When KHC3O2 (P21/c) is calculated with r2SCAN+SOC (remark: The holes are so heavy that they may hop rather than move in bands, which the calculation assumes), the intrinsic charge-carrier density (n_i, 900 K) is 1.1e+16 cm^-3. When LaScS3 (Pnma) is calculated with r2SCAN+SOC, the 900 K conductivity-to-relaxation-time ratio (undoped) is 2e-05 ×10¹⁸ per Ω m s. When NbMnGe (I4/mmm) is calculated with r2SCAN+SOC, the magnetocrystalline anisotropy coefficient is 0.53 MJ/m³, the magnetic anisotropy ΔE is 0.15 meV per magnetic atom, the magnetic anisotropy field H_K is 2.0 T, the dimensionless magnetic hardness (κ) is 1.23 and the upper limit of the energy product is 88 kJ/m³. When Ru2MnAl (Fm-3m) is calculated with r2SCAN+SOC, the μ_orb of Ru (spins ∥ [1 1 −1]) is 0.013 μ_B, the μ_orb of Mn (spins ∥ [1 1 −1]) is 0.023 μ_B and the μ_orb of Mn (spins ∥ [1 −1 0]) is 0.026 μ_B. We ran r2SCAN+SOC on FeNi4Zn5 (P4/mmm) and found that its magnetocrystalline anisotropy coefficient is 0.24 MJ/m³ and its magnetic anisotropy ΔE is 0.18 meV per magnetic atom. We ran r2SCAN+rVV10 on RaAuAmSe3 (Cmcm) and found that its EFG asymmetry (Ra) is 0.59, its zz component of the Au electric-field-gradient tensor in its principal axis system is -8.51 ×10²¹ V/m², its EFG asymmetry (Au) is 0.62, its modulus of the gold nuclear quadrupole coupling e²Qq/h is 113 MHz and its Au NQR frequency ν_NQR (highest line) is 59.8 MHz. When Hf4VFe5 (P4/mmm) is calculated with r2SCAN+SOC, the magnetocrystalline anisotropy coefficient is -0.47 MJ/m³ and the magnetic anisotropy ΔE is -0.088 meV per magnetic atom. We ran r2SCAN meta-GGA on the 193Ir Mössbauer spectrum of Ca2Ir2B (Immm) and found that its Ir Mössbauer ΔE_Q is 5.42 mm/s, its zz component of the Ir electric-field-gradient tensor in its principal axis system is 30.7 ×10²¹ V/m² and its EFG asymmetry (Ir) is 0.96. When TbTiGe (I4/mmm) is calculated with DFT (PBEsol), the electron-phonon mass enhancement parameter λ of minority-spin carriers is 0.63 and the transport EPC parameter in the minority spin channel is 0.70. We ran r2SCAN meta-GGA on MnNi4Pt5 (Pmmm) and found that its EFG asymmetry (Mn) is 0.17. We ran r2SCAN meta-GGA on Sr2CaAu4Ga3 (P-4m2) and found that its ratio of bulk modulus to shear modulus is 3.44. When F_i in lithium hexafluoroantimonate(V) (R-3) (in the growth that favours it most) is calculated with r2SCAN with HSE06 band edges, the formation energy E_f of the defect with charge +1 for a Fermi level at the top of the valence band is 0.72 eV.